Crystal	System	Method	Remark	Result
amorphous CaMgSi₂O₆ network	one N2 molecule, static, min.-energy site, 1 cell, d(center–nearest atom) = 1.94 Å in pristine glass, min. contact d(N···Mg) = 2.33 Å	r2SCAN+rVV10	a learned potential made the glass; bonds of the glass change	harmonic wavenumber of the guest with the glass held still (highest mode) 2470 cm-1; harmonic wavenumber of the guest with the glass held still (2nd highest mode) 310 cm-1; harmonic wavenumber of the guest with the glass held still (3rd highest mode) 280 cm-1; harmonic wavenumber of the guest with the glass held still (4th highest mode) 190 cm-1; harmonic wavenumber of the guest with the glass held still (5th highest mode) 160 cm-1; harmonic wavenumber of the guest with the glass held still (6th highest mode) 110 cm-1
bond-switch-generated a-SiO₂ of normal density	one Xe atom, at one cell's bottleneck, in a ring of 10 Si and 10 O atoms, centred 2.56 Å from the nearest atom of the undisturbed glass, closest contact Xe to O 2.92 Å, at the transition state	r2SCAN+rVV10	the glass is a bond-switching model	harmonic wavenumber of the guest with the glass held still (highest mode) 140 cm-1; harmonic wavenumber of the guest with the glass held still (2nd highest mode) 90 cm-1